Calculated properties

crystal, case, functional, remark, result
"Ge(111) capped by a monolayer of H, one on each topmost Ge", "etch step (*Ge)GeH3 + H(g) → *Ge• + GeH4(g) (H• breaking the last Ge-Ge back bond), periodic surface cell, 1.25 nm² in area", r²SCAN+rVV10, this method missed its lab check on barriers; no saddle was found; semilocal DFT tends to lower or remove radicals' barriers, "activation barrier (from the start of the path) 0.00 eV; overall barrier (largest rise from any state to a later one, desorption included) 0.17 eV"
"SiO2(101) (α-cristobalite, 4.9 single silanols/nm²)", "reaction O-Hf(OiPr)3* → O-Hf(OH)(OiPr)2* + MeCH=CH2 (alkene elimination; following O-H* + Hf(OiPr)4 → O-Hf(OiPr)3* + iPrOH; the grafted Hf is bonded to one O and one OH of the surface), simulation box cross-sectional area: 1.63 nm2", HSE06-D3(BJ)//r²SCAN+rVV10, not checked against measurements, activation barrier 1.80 eV; reverse barrier (from the adsorbed products) 1.28 eV
Si(100)-(2×1):H with one H on each dimer atom, "etch step F2(g) → 2 F (together on a further Si), with the surface's Si-Si and Si-H parted, and Si-H formed (the first reaction of F2 near the Si-Si dimer bond of (*Si)2(*SiH)SiF), periodic surface cell, 1.18 nm² in area", r²SCAN+rVV10, this method missed its lab check on barriers; another bond may react more easily; the saddle may be that of another motion, activation barrier (from the adsorbed state) 0.02 eV; transition-state energy (relative to the separated reactants) -0.12 eV; overall barrier (largest rise from any state to a later one) 0.02 eV